Al3Ni2 (P-3m1, No. 164), freestanding NW (wire axis ∥ [0001], D = 0.42 nm), 5 atoms per unit cell, composition Al3Ni2 | PBEsol on rescaled r²SCAN geometries (remark: not checked against measurements; run without spin, though it may be magnetic) | excess energy over the bulk crystal (0 K) 1.693 eV/atom | excess energy per nominal surface area (0 K) 2.11 J/m²
amorphous In-Ga-Zn-O (In:Ga:Zn = 1:3:2), O atom (bonded to 2 In and 1 Ga at 1.85 to 2.16 Å), melt-quench model no. 8, without defects | HSE06 on r²SCAN geometries (remark: such values missed their lab check; a learned potential made the glass) | quadrupole coupling C_Q of ¹⁷O 5.13 MHz
a-ZrO2 on a-Al2O3, O atom (bonded to 3 Zr at 2.02 to 2.65 Å; 5.3 Å from the defect's centre; 5.2 Å into the amorphous ZrO2 from the other interface) at an O vacancy (charge +2; 1.8 Å into the amorphous ZrO2 from the interface) in a stack | HSE (remark: one small model of the interface; includes a wider rearrangement of the stack) | intrinsic-atomic-orbital (IAO) charge of O (ground state) -0.79 e
reactant complex (RC) of the protolysis VCl4(g) + N2H4(g) → V(NH2NH)Cl3(g) + HCl(g), calculated as a doublet | PBE0-D3(BJ)//ωB97X-D3(BJ) (remark: not checked against measurements) | enthalpy at 298 K relative to the separated reactants -84.5 kJ/mol
sapphire (Al2O3), interstitial nickel (Ni_i), charge +1, spin 1/2, about Ci symmetry, nucleus: Al with 6 O at 1.83 to 2.03 Å, 2.81 Å from the atom with the most spin, mean of 2 alike | HSE (remark: the isotropic part lacks core polarization) | isotropic ²⁷Al hyperfine coupling a -1.12 MHz | axial ²⁷Al hyperfine coupling b (A∥ = a + 2b) 0.86 MHz
β-Si3N4(10-10) with 4.5 NH2 and 4.5 NH per nm², etch step (*N)Si(OH)3 + H2O(g) + H2O(g) → *NH + H2O(g) + Si(OH)4(g) (H2O breaking the last Si-N back bond, with a second H2O as the proton's relay; once the site has reacted with 2 H2O; the site also has a dative bond to *NH2), 1.32 nm² cell | r²SCAN+rVV10 (remark: not checked against measurements) | co-adsorption energy of both molecules before reaction (negative if bound) -1.41 eV | reaction energy (from the separated reactants to the separated products) -0.24 eV | reaction energy (from the separated reactants to the adsorbed products, before desorption) -1.90 eV | desorption energy of both gaseous products 1.66 eV
amorphous In-Ga-O with In:Ga = 1:2, O atom (bonded to 1 In and 2 Ga at 1.94 to 2.19 Å), melt-quench model no. 3, without defects | r²SCAN (remark: such values missed their lab check; a learned potential made the glass) | quadrupole coupling C_Q of ¹⁷O 2.98 MHz | field-gradient asymmetry η 0.84
germanium-silicon bond oxidation by an aqueous etchant of H2O2 plus HCl in the GeH(SiH3)(OH)-SiH3 cluster used to model SiGe, 3 further explicit H2O molecules, [etchant] 1 M, preassociated, alternative path, multistep oxidation pathway | ωB97M-V/C-PCM//B3LYP-D4 (remark: this method missed its lab check; ωB97M-V's barriers for Ge and SiGe are far above those from measured etch rates) | Gibbs energy barrier at 25 °C (largest rise from the reactants or any minimum reached first) 82.7 kJ/mol
zinc-blende GaAs, arsenic–gallium complex (AsGa–GaAs), S = 1/2 center, net charge -1, symmetry ~C3v | DD-PBE0 on HSE06 geometries (remark: this charge is never the stable one) | net spin on all the As atoms 0.73 electrons | net spin on all the Ga atoms 0.27 electrons
transition state of the gas-phase protolysis SiH3N(CH3)2 + HN(CH3)2 → SiH2(N(CH3)2)2 + H2, on the singlet potential energy surface | ωB97X-D3(BJ) | Si-H distance (breaking bond) 1.96 Å | Si-H Mayer bond order (breaking bond) 0.42 | H-N distance (breaking bond) 1.23 Å | H-N Mayer bond order (breaking bond) 0.43 | Si-N distance (forming bond) 1.87 Å | Si-N Mayer bond order (forming bond) 0.69
bare monoclinic ZrO2 (-111) slab, band of the antisymmetric deformation of CH3 bonded to N (mixed with the umbrella of CH3 bonded to N; the lower in wavenumber of 2 such; one mode per cell) at the reacting site after the step SiMe3(NMe2) → SiMe3* + NMe2*, 1.3 nm² per periodic cell | r²SCAN+rVV10 (remark: not checked against measurements; the product may have lower forms) | infrared intensity (per cell, field normal to the surface) 2.7 km/mol
h-BN (P63/mmc), Al on B's site next to B on N's site, at the measured lattice, charge 0, atom: B with 2 B at 1.56 Å and 1 Al at 2.09 Å, part of the defect | PBEsol ΔSCF on r²SCAN geometries (remark: such values missed their lab check, which had only other elements) | core-level B 1s binding-energy shift (relative to the perfect crystal) -2.57 eV
(100)-oriented Si slab with a 2×1 reconstruction and every dimer atom singly terminated by F, one impact of a neutral 5 eV F atom, θi = 0°, b = 1.31 Å from Si at −2.5 Å and 0.63 Å from Si at −3.9 Å relative to the top, T_slab = 0 K, depth positive below the host's top atom and negative above | r²SCAN molecular dynamics (remark: one trajectory, not a mean) | distance from the projectile to its nearest atom (at 50.8 fs) 2.47 Å | distance from the projectile to its nearest atom (at 58.3 fs) 1.94 Å | distance from the projectile to its nearest atom (at 68.8 fs) 1.50 Å | distance from the projectile to its nearest atom (at 87.8 fs) 1.49 Å | distance from the projectile to its nearest atom (at 175.2 fs) 1.65 Å | distance from the projectile to its nearest atom (at 259.2 fs) 1.51 Å
(101) face of alpha-cristobalite SiO2 carrying 4.9 hydroxyls per square nanometre as single silanols, Al atom (bonded to 3 I, and to O of the surface) of intact adsorbed AlI3, at a coverage of 0.61/nm² | PBEsol ΔSCF on r²SCAN+rVV10 geometries (remark: its lab check passed, but had no case like this; its calibration, in a metal, may not carry over) | core-level Al 2p3/2 binding energy (from the vacuum level of the adsorbate-free surface, calibrated to one measured line) 80.67 eV
monoclinic HfO2 (P2_1/c, No. 14), nitrogen–tantalum complex (NO–TaHf), charge state 0, at the O site coordinated by 4 Hf at 2.14–2.25 Å | r²SCAN | Bader charge of O (mean over 2 atoms 2.2 Å from the defect's centre, the lower in value of 2 sorts there) -1.33 e | Bader charge of O (one atom 2.2 Å from the defect's centre, the higher in value of 2 sorts there) -1.26 e | Bader charge of O (one atom 2.6 Å from the defect's centre) -1.26 e | Bader charge of Hf (one atom 2.6 Å from the defect's centre) 2.61 e | Bader charge of O (one atom 2.7 Å from the defect's centre) -1.33 e | Bader charge of Hf (one atom 2.7 Å from the defect's centre) 2.62 e
the reaction N2H4* → 2 NH2* on Ir(111) precovered with 7.8 F per nm², 1.03 nm² cell | r²SCAN+rVV10//rev-vdW-DF2 (remark: not checked against measurements) | reaction energy (each species adsorbed separately) -0.10 eV
the gas-phase insertion Pt(CH3)2(CO)2 + SiCl2 → Pt(SiCl2CH3)(CH3)(CO)2 | transition-state theory with Eckart tunneling on ωB97M-V//ωB97X-D3(BJ) (remark: this method missed its lab check on rates; overstated, as the saddle lies below the reactants; may be far slower at low pressure) | log10 of the reaction probability per collision (100 °C, high-pressure limit) -5.8 | log10 of the reaction probability per collision (200 °C, high-pressure limit) -5.9 | log10 of the reaction probability per collision (300 °C, high-pressure limit) -5.9 | log10 of the reaction probability per collision (400 °C, high-pressure limit) -5.9
In diffusion along the (11-22)[1-100] symmetric tilt grain boundary in hcp Ru | r²SCAN (remark: this method missed its lab check) | activation energy including any defect formation (along [1-100]) 4.09 eV | activation energy including any defect formation (along [11-2-3]) 3.66 eV | activation energy in the easiest direction minus the bulk's -1.10 eV | activation energy in the easiest direction minus the bulk's, plus the segregation energy -1.70 eV
gas-phase proton-transfer reaction PtF6 + HCl → PtClF5 + HF | PBE0-D3(BJ)//ωB97X-D3(BJ) (remark: the same calculation in ωB97M-V missed its lab check on activation energies; strong spin-orbit coupling is left out) | transition-state enthalpy at 298 K (relative to the separated reactants, triplet path, step 2 of 2) 5.4 kJ/mol
slab of Pca2_1 Hf0.5Zr0.5O2(111) in contact on both sides with the (111) surface of short-circuited iridium electrodes, 6 cation planes thick, ordered alloy, fcc Ir strained to fit the film, abrupt single-domain model, polarization counted from cubic fluorite, with 1/2 O removed and 1/2 N added for each outermost cation at its top interface, polarized away from the top interface | r²SCAN+rVV10 (remark: the same calculation in HSE06 missed its lab check) | electron barrier (interface that the polarization points away from) 1.99 eV | electron barrier (interface that the polarization points toward) 2.29 eV | hole barrier (interface that the polarization points away from) 2.60 eV | hole barrier (interface that the polarization points toward) 2.30 eV
rhombohedral LaAlO3 (R-3c), N on O's site next to interstitial H, charge 0, C1 symmetry, atom: the defect's H, with 1 N and 2 La as neighbours | r²SCAN | distance H···O (to the nearest acceptor that the N-H faces) 2.02 Å | distance N···O (to the nearest acceptor that the N-H faces) 2.72 Å | angle N-H···O (to the nearest acceptor that the N-H faces) 125 degrees
amorphous In-Ga-Zn oxide (In:Ga:Zn = 1:4:1), O atom (bonded to 2 In and 2 Ga; to 1 In and 2 Ga without the defect; 3.36 Å from the defect) at an O vacancy holding one H (charge -1; as H on metal; the missing O was bonded to 1 In and 2 Ga; nearest metals In at 1.8 Å, Ga at 1.8 Å, Ga at 2.4 Å, Ga at 3.2 Å and Ga at 3.3 Å) | HSE06 on r²SCAN geometries (remark: such values missed their lab check; a learned potential made the glass; metals trap two of the electrons, and in HSE06 such forms are almost never as stable as charge +1) | quadrupole coupling C_Q of ¹⁷O 2.98 MHz
bare GaN(10-10), band of the umbrella of CH3 bonded to N (mixed with the antisymmetric deformation of CH3 bonded to N; antisymmetric deformation of CH3 bonded to Si; the higher in wavenumber of 2 such; one mode per cell) at the reacting site after the step SiMe3(NMe2) → SiMe3* + NMe2*, 1.0 nm² cell | rev-vdW-DF2 (remark: not checked against measurements; the product may have lower forms) | infrared intensity (per cell, field normal to the surface) 0.0 km/mol
H/Ge(001)-(2×1), reaction GaCl3(g) + H* → GaCl2* + HCl(g) (exchange with a surface group; the two bonds swap partners) at a surface Sn atom next to Ge, in-plane supercell area 2.56 nm² | r²SCAN+rVV10 | zero-point correction to the activation barrier (from the adsorbed state) -0.09 eV | zero-point correction to the transition-state energy (relative to the separated reactants) -0.06 eV | zero-point correction to the adsorption energy before reaction 0.03 eV | zero-point correction to the reaction energy (from the separated reactants to the separated products) -0.01 eV
dangling bond on an N atom bonded to three Ga, near the Al2O3–Al0.25Ga0.75N(0001) interface, 1.0 Å into the Al0.25Ga0.75N from interface 2, the N face, (000-1), of Al0.25Ga0.75N against Al2O3, total charge 0, reaction: N-H → bare N + H on a nearby anion | HISS + transition-state theory with a kT/h prefactor (remark: one path at one site in one model; not checked against measurements) | log10 of the zero-point-corrected forward rate per second (at 125 °C) -7.9 | log10 of the zero-point-corrected forward rate per second (at 400 °C) 0.8
reaction Ti(N(CH3)2)2Cl2* → Ti(N(CH3)2)Cl2* + N(CH3)2* on Al-terminated γ-TiAl(110) precovered with 5.8 C2H5 per nm², slab cell with a surface area of 1.37 nm² | optB88-vdW//rev-vdW-DF2 (remark: the same calculation in rev-vdW-DF2 missed its lab check on clean surfaces' barriers; the surface itself rearranges; the layer rearranges into a higher form than its reference, and a lower one may exist; may include a further rebuilding of the surface; only an estimate, as no saddle converged; it binds differently on the clean surface) | energy of the transition state less that on the clean surface, both relative to the gas 4.16 eV
Nb (Im-3m, No. 229), mode I cleavage on (211), cleaved between atomic layers spaced 1.35 Å apart | r²SCAN (remark: r2SCAN probably overstates the clean faces' magnetism) | rigid separation energy (at a rigid opening of 1.4 Å) 3.042 J/m² | rigid separation energy (at a rigid opening of 1.9 Å) 3.932 J/m² | rigid separation energy (at a rigid opening of 2.6 Å) 4.670 J/m² | rigid separation energy (at a rigid opening of 3.6 Å) 5.111 J/m² | rigid separation energy (rigidly separated, far apart) 5.324 J/m²
ZnGaInO4 (P2/m, No. 10), magnesium–vacancy complex (MgZn–VIn), cation-ordered structure, In site coordinated by 6 O, average distance 2.19 Å, total magnetic moment 2 μB for q = -1 and 1 μB for q = -2 | HISS (remark: the same atoms are lower as another defect; from an extrapolated curve; such barriers missed their lab check, and real ones can be far lower) | classical capture barrier from the configuration-coordinate curves (hole capture at charge -2) 0.08 eV
tetragonal TiBaO3, rhodium-for-barium substitution (RhBa) | r²SCAN (remark: the perfect host is probably unstable at 0 K; the spin is unsure) | local moment on the Rh atom (charge 0, in its PAW sphere) 0.82 μB
amorphous-phase Ga2O3, Ga atom (neighbours O at 1.95, 2.00, 2.09, 2.32 and 2.34 Å; H at 1.55 Å; nearest metal Ga at 3.07 Å; 1.55 Å from the defect) at interstitial H (charge -1; as H on metal; nearest metals Ga at 1.6 Å, Ga at 2.8 Å, Ga at 2.9 Å, Ga at 3.0 Å and Ga at 3.2 Å) | r²SCAN (remark: such values missed their lab check; a learned potential made the glass; usually not the lowest form at this charge) | quadrupole coupling C_Q of ⁷¹Ga -37.0 MHz | field-gradient asymmetry η 0.49
zinc-blende BP (F-43m, No. 216), interstitial tantalum (Ta_i), in the q = +1 charge state | r²SCAN | distance from Ta to P (the 4th to 6th nearest P) 2.53 Å | stretching force constant between Ta and P (the 4th to 6th nearest P) 8.9 eV/Å²
amorphous In-Zn-O with In:Zn = 2:1, O atom (bonded to 4 In; 3.84 Å from the defect) at an O vacancy holding two H (charge +2; as one H on metal and a hydroxyl; the missing O was bonded to 3 In and 1 Zn; nearest metals In at 2.1 Å, In at 2.1 Å, In at 2.6 Å, Zn at 2.9 Å and In at 3.2 Å) | r²SCAN (remark: not checked against measurements; a learned potential made the glass; without the cell's charged background, about 0.2 eV higher per unit of positive charge; with the core hole its sign may differ) | initial-state O 1s binding-energy shift (relative to its element's mean in the defect-free film) 0.32 eV | initial-state O 1s binding-energy shift (relative to the same atom without the defect) -0.02 eV